Computed values

| Crystal | Symmetry | Case | Theory | Remark | Seebeck coefficient at 300 K (doping 1e+18 per cm³) [μV/K] | Seebeck coefficient at 300 K (doping 1e+19 per cm³) [μV/K] | Seebeck coefficient at 300 K (doping 1e+20 per cm³) [μV/K] | Seebeck coefficient at 300 K (doping 1e+21 per cm³) [μV/K] |
|---|---|---|---|---|---|---|---|---|
| Sb4Se3 | R-3m | electrons | r²SCAN with spin–orbit coupling | The undoped crystal's own electrons and holes change the coefficient by 10 μV/K or more up to 10¹⁹ per cm³ at 300 K, up to 10²⁰ at 600 K and up to 10²⁰ at 900 K, and the second set's often at heavier doping and lower temperature too. Those values, of which some even have their sign reversed, hang on the gap, and on giving electrons and holes the same relaxation time. r2SCAN usually makes a gap too narrow. HSE06 gives these bands a gap of 0.04 eV | 23 | -158 | -122 | -31 |